Calculated properties

When interstitial B in HfZrO4 [Cmmm] is calculated with DD-RSH-CAM (remark: a lower state may be missing; the carriers may be the host's own; a charge may not be stable; this method missed its lab check), the lowest thermodynamically stable charge state is -5 e.